compound, symmetry, system, theory, remark, result
trigonal titanium copper boride TiCuB, P-3m1, -, PBEsol, -, ΔE_f -0.46 eV/atom
rhombohedral calcium selenide Ca4Se3, R-3m, -, PBEsol, -, calculated density 3.369 g/cm3; average nearest-neighbor distance ⟨d_NN⟩ 2.911 angstrom; cell length a 4.104 angstrom; unit cell dimension c 40.26 angstrom; average Ca-site bond length (first coordination sphere) 2.919 angstrom
rhombohedral NaBrI6, R-3m, -, PET-OMat-S (machine-learned potential), -, V/N 49.0 Å3/atom
tetragonal NaBaAgHfS4, P-42c, -, HSE06, -, ΔE_f -1.47 eV/atom
tetragonal magnesium gold indium sulfide Mg2AuInS4, I-42m, (001) plane strained biaxially by +2%, PET-MAD-S 1.6 (machine-learned potential), -, elastic strain energy 2.669 meV per atom; average of the two in-plane principal stresses (tension taken as positive) 0.909 GPa
C6I6, P21/c, -, BEEF-vdW, -, electron effective mass 0.69 mₑ
monoclinic Cu2ZnSiTe3S, Pc, -, PBEsol, -, V/N 23.7 Å3/atom
Co2Cu3NiAl6, Pm, +4.5% uniaxial strain along [001], r²SCAN, -, cell length a 6.563 angstrom; lattice constant b 2.792 angstrom; unit cell dimension c 8.601 angstrom; calculated density 5.899 g/cm3; average nearest-neighbor distance ⟨d_NN⟩ 2.472 angstrom; minimum distance from Co to its nearest neighbors 2.418 angstrom
rhombohedral cesium gold fluoride CsAuF6, R-3, -, PBEsol, doubtful, electron effective mass 3.66 mₑ
rhombohedral CIN, R3m, -, MN15-L, -, harmonic mean of the directional hole effective masses 1.975 mₑ
monoclinic cadmium mercury zinc telluride CdHgZn2Te4, Pm, (001) plane strained biaxially by +1.2%, HSE06, -, cell length a 7.483 angstrom; lattice constant b 4.532 angstrom; unit cell dimension c 7.676 angstrom; calculated density 6.086 g/cm3; average nearest-neighbor distance ⟨d_NN⟩ 2.723 angstrom; minimum distance from Te to its nearest neighbors 2.682 angstrom
rhombohedral strontium telluride Sr4Te3, R-3m, -, PBEsol, -, lowest optical phonon frequency at Γ (imaginary shown as negative) 38.36 1/cm